First-principles data

* Ba$_3$Lu$_2$O$_7$ (#139), at 6 GPa: PET-MAD-S 1.6 (machine-learned potential) softest optical mode frequency at q = 0 (negative if unstable) 59.93 cm-1
* AuBiTe$_2$ (#166), on the lattice of InBiTe2: TPSS average DOS within approximately ±0.2 eV of the Fermi level 0.451 states/eV per atom, Fermi velocity averaged over the Fermi surface 6.108 10⁵ m/s
* MgIr$_2$In (#123): DFT (PBEsol) orientation-averaged ρλ product 11.69 10⁻¹⁶ Ω m², basal-plane ρλ 11.98 10⁻¹⁶ Ω m², (ρλ)_c 11.13 10⁻¹⁶ Ω m², Hill-averaged Poisson ratio 0.293, longitudinal sound velocity v$_l$ (polycrystalline) 4.653 km s⁻¹, polycrystalline shear wave velocity 2.518 km s⁻¹
* silicon (Si) (#206), +1.5% uniaxial strain along [001]: DFT (PBEsol) (remark: doubtful: differences from other cells or methods may come from unequal k-meshes, smearings or other settings) softest optical mode frequency at q = 0 (negative if unstable) 149.7 cm-1